DFT results

At the LDA level, CZTS (space group No. 40) shows an electronic density of states near the Fermi level (within about 0.4 eV) of 0.295 states/eV per atom and a total energy with respect to the I4̄2m-ordered phase of 81.70 meV per atom.
According to vdW-DF2, AgBGeSe₄ (space group No. 82) has a median optical excitation energy of 2.903 eV.
According to r²SCAN, GaNiPdHf (space group No. 216) has a cell volume per atom of 15.0 Å^3/atom.
At the rev-vdW-DF2 level, Hf₂S₃Te (space group No. 156) shows a minimum optical phonon frequency ω_min at the Γ point (imaginary modes negative) of 34.25 cm^-1.
According to PBEsol+DMFT, ZrW2VC4 (space group C2/m) has a largest paramagnetic-state d-shell local moment at long times of 0.231 μB, a maximum short-time (τ = 0) d-shell moment of 1.780 μB and a mass enhancement factor of 1.147.
According to SevenNet-0 (machine-learned potential), Al₄Ga₃InN₂As₆ (space group No. 8) has an enthalpy of formation of -0.25 eV per atom.
At the LDA level, NiTeBr (space group R3m) (on the lattice of RhTeBr) shows a calculated band gap of 0.00 eV.
At the HSE06 level, Cs₂H₂Te (space group No. 15) shows a calculated band gap of 3.48 eV.